First-principles data

hybrid DFT (HSE06) predicts that Sc2YN3(100) [No. 11] (5.6 Å thick) has a mean nearest-neighbour (NN) spacing of 2.068 Å, a distance between the top and bottom atomic planes of the slab of 4.336 Å and a shortest interatomic distance of 1.998 Å.